Task: estimate the PBEsol result for Cu diffusion along the Σ5 (001) twist grain boundary in fcc Al (remark: the same calculation in r2SCAN missed its lab check; may depend on the cell's width).
Answer: diffusion barrier of the Cu_AlV_Al pair along [310] 0.55 eV, diffusion barrier of the Cu_AlV_Al pair along [-130] 0.55 eV and E$_m$ of the Cu interstitial/interstitialcy along [-130] 0.54 eV